DFT results

Au (space group Fm-3m), in shear on (110) along [1-10], other stresses relaxed by r2SCAN → G (small strain) 10 GPa
Ta (space group Im-3m), in shear on (112) along [-1-11], other stresses relaxed by r2SCAN → G (small strain) 57 GPa
calcium fluoride (CaF2) (space group Fm-3m), fluorite-type structure, in shear on (001) along [100], other stresses relaxed by r2SCAN → G (small strain) 35 GPa
Rh (space group Fm-3m), in shear on (111) along [1-10], other stresses relaxed by r2SCAN → G (small strain) 144 GPa
gallium arsenide (GaAs) (space group F-43m), in shear on (110) along [1-10], other stresses relaxed by r2SCAN → G (small strain) 33 GPa
Al (space group Fm-3m), in shear on (111) along [11-2], other stresses relaxed by r2SCAN → G (small strain) 41 GPa
Si3N4 (space group P6_3/m), β-Si3N4-type structure, in shear on (10-10) along [-12-10], other stresses relaxed by r2SCAN → G (small strain) 121 GPa
NiAl intermetallic (space group Pm-3m), in shear on (123) along [-1-11], other stresses relaxed by r2SCAN → G (small strain) 55 GPa
nickel silicide (NiSi) (space group Pnma), MnP-type structure, axes b < a < c, in shear on (010) along [001], other stresses relaxed by r2SCAN → G (small strain) 121 GPa
aluminum oxide (Al2O3) (space group R-3c), corundum-type structure, in shear on (11-20) along [1-100], other stresses relaxed by r2SCAN → G (small strain) 168 GPa